Calculated properties

At the r2SCAN's bands fitted to HSE06's (with spin-orbit coupling) level, rhombohedral ordered PbTe₀.₅S₀.₅ (space group R3̄m, No. 166) shows a band gap of the bands used, in HSE06 with spin-orbit coupling of 0.32 eV.
At the r2SCAN+rVV10 level, a (010)-oriented monoclinic HgGa₄Sb₄Te surface (space group Cm, No. 8) shows a surface energy of 0.59 J/m2.
According to r2SCAN, harmonic, tetragonal BaAu₄Ga₄ (space group I4/m, No. 87) (element: Ba) has a lowest optical phonon at Γ (negative if imaginary) by r2SCAN of 28 cm⁻¹, a highest phonon at Γ without the LO shift by r2SCAN of 218 cm⁻¹, a lowest phonon among the waves that double the cell (negative if imaginary) by r2SCAN of 13 cm⁻¹, a most imaginary phonon (negative, or 0 if there is none) by r2SCAN of 0 cm⁻¹, a top of the phonon spectrum by r2SCAN of 222 cm⁻¹ and a mean phonon frequency by r2SCAN of 108 cm⁻¹.
According to HSE, trigonal CaZn₄Se₅ (space group P3m1, No. 156) has a formation energy of -1.06 eV/atom.
According to HSE06, on the structure from r2SCANh, of the electrons alone, at long wavelengths, MgHgZn2S4 (space group I-4) has a refractive index in HSE06 of 2.287 and a birefringence in HSE06 of 0.030.
According to r2SCAN+rVV10, pre-perovskite PbTiO₃ (space group I4/m, No. 87) has a formation energy of -2.58 eV/atom. Experimentally, PbTiO3 (tetragonal, P4mm) has a formation enthalpy of -1145.2 kJ/mol (298 K).
At the r²SCAN level, orthorhombic RbPd₅Sb₃ (space group Cmcm, No. 63) shows a phonon-limited resistivity at 300 K along the best direction in r2SCAN of 35.53 μΩ cm.
According to r2SCAN, with independent particles, orthorhombic Mg₅CuAu₆ (space group Immm, No. 71) has a film's extinction coefficient k at 193 nm of 1.39 and a film's refractive index n at 193 nm of 1.06.
At the r2SCAN+rVV10 level, a (213)-oriented scheelite-type AgTcO₄ surface shows a surface energy of 0.49 J/m2.
At the r²SCAN level, a (100)-oriented tetragonal Nd₂SnTe surface (space group I4₁/amd, No. 141) shows a work function of 3.74 eV.
According to Boltzmann equation in the hybrid HSE06, CaLaAl3O7 (space group P21) has a share of the lattice thermal conductivity that is tunnelling between modes at 300 K by the Boltzmann equation in HSE06 of 39.03 %, a ratio of the best direction's lattice thermal conductivity to the worst's at 300 K by the Boltzmann equation in HSE06 of 1.27, a lattice thermal conductivity in its worst direction at 300 K by the Boltzmann equation in HSE06 of 1.56 W/(m K), a mean width of the phonons, as a share of their frequency, at 300 K by the Boltzmann equation in HSE06 of 4.88 % and a mean lattice thermal conductivity in HSE06 at 300 K of 1.82 W/(m K).
At the r²SCAN level, monoclinic Sc₆Sb₅Te (space group C2/m, No. 12) shows a bulk modulus of 70 GPa.
According to r2SCAN+rVV10, a (401̄)-oriented monoclinic NiRh₂Se₄ surface (space group C2/m, No. 12) has a work function of 5.25 eV.
According to r²SCAN, a (101̄)-oriented monoclinic Sc₄Ni₂In₅ surface (space group P2/m, No. 10) (without spin polarization) has a surface energy of 1.09 J/m2.
At the strained cells' stresses (r2SCAN) level, CuBe2GaTe4 (space group I-4) (temperature: 600, bands: hse06, carriers: holes, doping: 19) shows a longitudinal modulus, as AMSET was given it of 104 GPa.
At the r²SCAN level, trigonal Hf₆O₂N (space group P3̄1m, No. 162) shows a shear modulus of 103 GPa and a Young's modulus of 261 GPa.
At the r²SCAN level, a (101̄0)-oriented D019 Mn₃Ge surface shows a surface energy of 1.14 J/m2.
At the derived from HSE06, and from the Bethe-Salpeter equation (on r2SCAN's bands, from G0W0's gap), with any spin-orbit correction level, trigonal Lu₄In₂O₉ (space group P3̄c1, No. 165) (gap: G0W0) shows a photon energy of the first bright exciton, with its try's spin-orbit shift of 4.97 eV.
According to Boltzmann equation in r2SCAN, cubic ordered Mg₀.₂₅Hg₀.₇₅Se (space group P4̄3m, No. 215) has a mean width of the phonons, as a share of their frequency, at 300 K by the Boltzmann equation in r2SCAN of 10.38 %.
According to r²SCAN, a (102)-oriented tetragonal ZnInAlTe₄ surface (space group I4̄, No. 82) has a surface energy of 0.41 J/m2.
At the r²SCAN level, Ag6Au7 (space group R-3m) shows a calculated band gap of 0.00 eV.
According to Boltzmann equation in r2SCAN, with Na's mass set to 6.9, β-NaAlO₂ (temperature: 300, mass of: Na, mass: 6.9) has a mean lattice thermal conductivity at 300 K by the Boltzmann equation in r2SCAN, with one element's mass changed of 13.13 W/(m K), a lattice thermal conductivity in its best direction at 300 K by the Boltzmann equation in r2SCAN, with one element's mass changed of 14.70 W/(m K), a lattice thermal conductivity in its worst direction at 300 K by the Boltzmann equation in r2SCAN, with one element's mass changed of 11.59 W/(m K), a ratio of the best direction's lattice thermal conductivity to the worst's at 300 K by the Boltzmann equation in r2SCAN, with one element's mass changed of 1.27, a mean lattice thermal conductivity with one isotope of each element at 300 K by the Boltzmann equation in r2SCAN, with one element's mass changed of 13.19 W/(m K) and a mean width of the phonons, as a share of their frequency, at 300 K by the Boltzmann equation in r2SCAN, with one element's mass changed of 1.30 %.
At the r2SCAN+rVV10 level, trigonal HgPd₂Te₃ (space group P3̄m1, No. 164) shows a shear modulus of 19 GPa and a Young's modulus of 52 GPa.
At the HSE06, of the electrons alone, at long wavelengths level, tetragonal NbO(PO₄) (space group P4/nmm, No. 129) shows a birefringence of 0.030 and a refractive index of 1.866.